Calculated properties

F bound to the Si vacancy in cubic nickel disilicide in Fm-3m was studied in PBEsol on rescaled r2SCAN geometries (remark: not checked against measurements), where its log10 of the vacancy concentration per host atom required to trap 50% of the F at 100 °C equals -13.4, its log10 of the vacancy concentration per host atom required to trap 50% of the F at 400 °C equals -7.9 and its log10 of the vacancy concentration per host atom required to trap 50% of the F at 800 °C equals -5.4.
Within rev-vdW-DF2, Me3SiH on bare Cu(100) (coverage 0.99 per nm², intact) (remark: the same calculation in r2SCAN+rVV10 missed its lab check) is found to have an adsorption energy (negative if bound) of -0.59 eV.
An O atom (neighbours Ga at 1.83 Å (which has 4 O), Ga at 1.88 Å (4 O), Zn at 2.06 Å (4 O); 2.06 Å from the defect) at an O vacancy (charge +2; the missing O was bonded to 3 Ga; nearest metals Ga at 2.1 Å, Ga at 2.1 Å, Ga at 2.6 Å, Ga at 2.8 Å and Zn at 2.9 Å) in amorphous gallium zinc oxide with an atomic Ga:Zn ratio of 2:1 (1 eV broadening, energy scale calibrated to ZnO's measured peak) was studied in LAK with a full core hole on r2SCAN geometries (remark: such values missed their lab check; a learned potential made the glass), where its O K-edge XANES onset energy at σ = 0.25 Mb equals 532.38 eV, its E_centroid (O K-edge XAS, 528–548 eV) equals 538.36 eV, its location of the 1st of 2 maxima in the O K-edge absorption cross-section equals 534.1 eV and its E_peak (O K-edge XAS, 2nd of 2 peaks) equals 537.4 eV.
Within HISS + transition-state theory with r2SCAN prefactors, an O vacancy in amorphous In-Ge oxide (In:Ge = 5:1) (mean over sites) (remark: a learned potential made the glass; not checked against measurements; leaves out hops that are too fast for the theory, which lowers the mean) is found to have a log10 of the vacancy hop rate (s⁻¹), lowest-barrier hop, charge state +2, 100 °C of 2.8, a log10 of the vacancy hop rate (s⁻¹), lowest-barrier hop, charge state +2, 250 °C of 5.7 and a log10 of the vacancy hop rate (s⁻¹), lowest-barrier hop, charge state +2, 400 °C of 7.3.
Within hybrid DFT (HSE06), Cu on Si's site near the interface of pseudomorphic Si0.75Ge0.25 on Si(001) (2.0 Å into the Si0.75Ge0.25 from interface 1, at a site bonded to 4 Si) (remark: one site in one model; shallow levels aren't counted) is found to have an equilibrium trap charge state with the Fermi level at Ev of Si0.75Ge0.25 of 0.00 e and a lowest-energy charge state with the Fermi level at the Si0.75Ge0.25 CBM of -2 e.
Within LC-ωPBE-D3(BJ)/SMD//B3LYP-D4, the Si–Si cleavage step in silicon wet etching by aqueous OH⁻ with N(CH3)4⁺ (cluster model SiH2F-SiH3) (3 further explicit waters, etchant at 1 mol/L, its parts already together, associative path) (remark: this method missed its lab check; the change with temperature is unreliable; rough, as its top isn't a saddle) is found to have a log10 of the reaction rate per bond in 1/s from the Eyring equation at 80 °C with the preassociated etchant complex at 1 M of 6.9.
gaseous SbI2 (name: antimony diiodide) was studied in binary-encounter-Bethe (BEB) theory on G0W0 levels//ωB97X-D3(BJ) (remark: not checked against measurements), where its total EI cross section (50 eV) equals 16.6 Å², its total EI cross section (70 eV) equals 16.0 Å², its total EI cross section (100 eV) equals 14.3 Å², its total EI cross section (200 eV) equals 10.1 Å², its total EI cross section (500 eV) equals 5.45 Å² and its total EI cross section (1000 eV) equals 3.18 Å².
A Zr substitutional on Al (Zr_Al) in tetragonal ordered In0.5Al0.5P in P-4m2 was studied in hybrid DFT (HSE06) (remark: this method missed its lab check on levels), where its emission FWHM at 300 K for hole capture in charge state 0 equals 0.22 eV.
Within r2SCAN with HSE06 band edges, a Te substitutional on As (Te_As) in cubic boron arsenide (remark: a further charge may be stable; this method missed its lab check) is found to have a maximum stable charge state, q_max of 1 e and a q_min (lowest stable charge state) of 0.00 e.
Ru substituting for Co at the Σ5 (310)[001] symmetric tilt grain boundary in fluorite CoSi2 (most stable site, one solute atom per 0.89 nm²) was studied in DFT (r2SCAN), where its shortest Ru-Si distance from the solute equals 2.39 Å, its Q_Bader(Ru solute) equals -0.94 e and its atomic volume of the Ru solute (Voronoi) equals 13.7 Å3.
Within DD-r2SCAN, the vacancy–Nb complex (v_Sn–Nb_Sn) in cassiterite (tin dioxide) (in its lowest form at each charge) (remark: not checked against measurements) is found to have a (2−/3−) CTL above the VBM of 2.82 eV, a pressure dependence of the (-2/-3) level above EV, d(ET − EV)/dP of 7 meV/GPa and a pressure coefficient of the energy separation from the (-2/-3) level up to the CBM of 47 meV/GPa.
A Rh substitutional on Si (Rh_Si) in beta-silicon nitride in P63/m (charge -2, spin 3/2, about Cs symmetry, nucleus: N with 2 Si at 1.64 Å and 1 Rh at 2.04 Å, 2.04 Å from the atom with the most spin, mean of 2 alike) was studied in r2SCAN on HSE06 geometries, where its quadrupolar coupling constant CQ for nitrogen-14 equals -1.40 MHz and its Voronoi spin population of the atom equals 0.146 electrons.